At the strained cells' levels (r2SCAN, without spin-orbit coupling) level, RhTe6Cl3 (R-3c) shows a hole deformation potential Ξ_h of 3.3 eV.

At the r2SCAN+U level, LiCrP2O7 (C2) shows a density of 3.41 g/cm³ and an energy relative to competing phases of -19 meV atom⁻¹. Experimentally, LiCrP2O7 (P21) has a density of 3.09 g/cm³ (calculated from X-ray cell, X-ray diffraction).

According to r2SCAN meta-GGA, the (0001) surface of ScIn3S6 (R3) has a specific surface energy of 0.27 J/m2.

At the r2SCAN meta-GGA level, InGaTe (P3m1) shows a modulus of rigidity (G) of 19 GPa and a Young's modulus (Y) of 48 GPa.

According to r2SCAN+rVV10, MgNi2Sn (Fm-3m) has a net transport spin polarization along the majority-spin direction of 0.00 %, an RMS Fermi velocity v_F,rms of 7.07 10⁵ m/s, a lowest Drude plasma frequency in any crystal direction of 6.58 eV, an electron mean free path–resistivity product λρ_0 of 8.2 10⁻¹⁶ Ω m², a resistivity times electron mean free path along the axis where the product is smallest of 8.2 10⁻¹⁶ Ω m² and a worst-axis ρλ product of 8.2 10⁻¹⁶ Ω m².

At the r2SCAN meta-GGA level, Sc3HfN4 (Cmmm) shows a ΔR between polarizations at 633 nm of 0 points and a redness minus yellowness (a* − b*) of 31.1.

At the r2SCAN meta-GGA level, Li8TiO6 (P63cm) shows a magnetic moment of 0.00 μB/atom.

According to r2SCAN meta-GGA, the (110) surface of MnOs (Pm-3m) has a work function φ of 4.71 eV.

At the r2SCAN meta-GGA level, Cu2ZnSiTe4 (I-4) (temperature: 300) shows a phonon thermal conductivity κ_ph in the direction where it is highest, from the Boltzmann equation with r2SCAN at 300 K of 7.87 W/m·K, an isotope-pure κ_ph at T = 300 K, averaged over directions (BTE, r2SCAN) of 8.00 W/m·K, a proportion of heat-carrying phonon scattering due to four-phonon interactions in an r2SCAN BTE calculation at 300 K of 13.4 %, a thermal-conductivity-weighted median phonon mean free path at 300 K from r2SCAN BTE calculations of 128.6 nm, an aa component of the lattice thermal conductivity tensor at 300 K (BTE with r2SCAN force constants) of 7.87 W/m·K and a phonon thermal conductivity along b at 300 K from r²SCAN Boltzmann transport calculations of 7.87 W/m·K.

At the r2SCAN+rVV10, from the Fermi surface level, LaY3Mn4Si4 (P4mm) shows a directionally averaged Drude plasma energy of 0.94 eV.

According to r2SCAN meta-GGA, Hg3BeTe4 (I-42m) has a cell volume per atom of 31.6 Å³ per atom.

According to r2SCAN+rVV10, BaFeF4 (Cmc21) has a modulus of rigidity (G) of 24 GPa and a Young's modulus (Y) of 64 GPa.